Computed values

Formula & Space group & Functional & Result & measured \\
\hline
tetragonal AgLiF₄ & I4/mcm, #140 & r²SCAN & calculated minimum vertical gap between the valence and conduction bands 1.59 eV; calculated band-gap energy (incl. SOC) 1.53 eV & - \\
cubic Gd₄Si₃O₁₂ & I4̄3d, #220 & HSE06 & calculated minimum vertical gap between the valence and conduction bands 6.09 eV; mass per unit volume 5.82 g cm⁻³; energy relative to competing phases 62 meV/atom & Gd4Si3O12 (hexagonal, P63/m): density 6.29 g/cm³ \\